DFT results

crystal; space group; method; remark; ΔE_mix vs. Cmmm TiGeO4 and Cmmm HfGeO4 [meV per atom]
HfTiGe2O8; Immm; PBE+U; doubtful: it includes the strain energy of another functional's geometry; 5.370